Computed values

Calculations on KPt2Se3 in R-3m with phonons at Γ and the response to a field (r²SCAN+rVV10) yield a total (electronic + ionic) dielectric constant passed to AMSET of 11.1 and an effective polar-optical-phonon (POP) energy of 16 meV.

Calculations on Si3As4 in P-43m with phonons at Γ and the response to a field (r²SCAN+rVV10) yield a total (electronic + ionic) dielectric constant passed to AMSET of 14.6 and an effective polar-optical-phonon (POP) energy of 42 meV.

Calculations on AgCd2AlS4 in Pmn21 (temperature: 600, bands: hse06, carriers: holes, doping: 19) with phonons at Γ and the response to a field (r²SCAN+rVV10) yield a total (electronic + ionic) dielectric constant passed to AMSET of 8.2 and an effective polar-optical-phonon (POP) energy of 36 meV.

Calculations on defect chalcopyrite CdIn2Te4 in I-4 with phonons at Γ and the response to a field (r²SCAN+rVV10) yield a total (electronic + ionic) dielectric constant passed to AMSET of 11.5 and an effective polar-optical-phonon (POP) energy of 19 meV.

Calculations on MgB4 in Pnma with phonons at Γ and the response to a field (r²SCAN) yield a total (electronic + ionic) dielectric constant passed to AMSET of 22.0 and an effective polar-optical-phonon (POP) energy of 37 meV.

Calculations on RbSn3As3 in Pnma with phonons at Γ and the response to a field (r²SCAN+rVV10) yield a total (electronic + ionic) dielectric constant passed to AMSET of 14.5 and an effective polar-optical-phonon (POP) energy of 15 meV.

Calculations on K2GeSe3 in P-1 with phonons at Γ and the response to a field (r²SCAN+rVV10) yield a total (electronic + ionic) dielectric constant passed to AMSET of 7.5 and an effective polar-optical-phonon (POP) energy of 19 meV.

With phonons at Γ and the response to a field (r²SCAN+rVV10), we obtain for MgAl2SiN4 in Pmn21 (temperature: 900, bands: hse06, carriers: holes, doping: 19) a total (electronic + ionic) dielectric constant passed to AMSET of 8.2 and an effective polar-optical-phonon (POP) energy of 108 meV.

With phonons at Γ and the response to a field (r²SCAN), we obtain for Na2ZnO2 in P21/c a total (electronic + ionic) dielectric constant passed to AMSET of 8.9 and an effective polar-optical-phonon (POP) energy of 53 meV.

With phonons at Γ and the response to a field (r²SCAN+rVV10), we obtain for ordered Mg0.5Hg0.5Te in I-42d (temperature: 600, bands: hse06, carriers: holes, doping: 19) a total (electronic + ionic) dielectric constant passed to AMSET of 12.8 and an effective polar-optical-phonon (POP) energy of 13 meV.

Calculations on MgCdO2 in R-3m with phonons at Γ and the response to a field (r²SCAN) yield a total (electronic + ionic) dielectric constant passed to AMSET of 14.4 and an effective polar-optical-phonon (POP) energy of 68 meV.

With phonons at Γ and the response to a field (r²SCAN), we obtain for CaGa4O7 in C2/c a total (electronic + ionic) dielectric constant passed to AMSET of 10.0 and an effective polar-optical-phonon (POP) energy of 51 meV.

Calculations on BaIn2As2 in P2/m with phonons at Γ and the response to a field (r²SCAN) yield a total (electronic + ionic) dielectric constant passed to AMSET of 19.7 and an effective polar-optical-phonon (POP) energy of 19 meV.

With phonons at Γ and the response to a field (r²SCAN), we obtain for AgZn2InS4 in I-42m a total (electronic + ionic) dielectric constant passed to AMSET of 9.2 and an effective polar-optical-phonon (POP) energy of 38 meV.

Calculations on BaGa4O7 in C2/c with phonons at Γ and the response to a field (r²SCAN) yield a total (electronic + ionic) dielectric constant passed to AMSET of 9.2 and an effective polar-optical-phonon (POP) energy of 45 meV.

Calculations on BaSiP2 in C2/c with phonons at Γ and the response to a field (r²SCAN) yield a total (electronic + ionic) dielectric constant passed to AMSET of 23.5 and an effective polar-optical-phonon (POP) energy of 16 meV.

With phonons at Γ and the response to a field (r²SCAN+rVV10), we obtain for Tl2SiSe3 in P-1 a total (electronic + ionic) dielectric constant passed to AMSET of 19.5 and an effective polar-optical-phonon (POP) energy of 12 meV.

With phonons at Γ and the response to a field (r²SCAN+rVV10), we obtain for Pb2P2S6 in P21/c a total (electronic + ionic) dielectric constant passed to AMSET of 35.6 and an effective polar-optical-phonon (POP) energy of 19 meV.

With phonons at Γ and the response to a field (r²SCAN+rVV10), we obtain for Cu2SiSe3 in Cc a total (electronic + ionic) dielectric constant passed to AMSET of 12.0 and an effective polar-optical-phonon (POP) energy of 34 meV.

Calculations on MgBe2Se3 in Cc with phonons at Γ and the response to a field (r²SCAN+rVV10) yield a total (electronic + ionic) dielectric constant passed to AMSET of 7.7 and an effective polar-optical-phonon (POP) energy of 55 meV.

With phonons at Γ and the response to a field (r²SCAN+rVV10), we obtain for CdAlSbSe in Pmn21 (temperature: 600, bands: hse06, carriers: holes, doping: 19) a total (electronic + ionic) dielectric constant passed to AMSET of 10.9 and an effective polar-optical-phonon (POP) energy of 26 meV.

With phonons at Γ and the response to a field (r²SCAN), we obtain for CaCuSF in P4/nmm (temperature: 300, bands: hse06, carriers: electrons, doping: 19) a total (electronic + ionic) dielectric constant passed to AMSET of 13.8 and an effective polar-optical-phonon (POP) energy of 41 meV.

With phonons at Γ and the response to a field (r²SCAN+rVV10), we obtain for anorpiment (As2S3) a total (electronic + ionic) dielectric constant passed to AMSET of 8.1 and an effective polar-optical-phonon (POP) energy of 32 meV.

With phonons at Γ and the response to a field (r²SCAN+rVV10), we obtain for Ag2CdSiTe4 in I-4 a total (electronic + ionic) dielectric constant passed to AMSET of 11.2 and an effective polar-optical-phonon (POP) energy of 18 meV.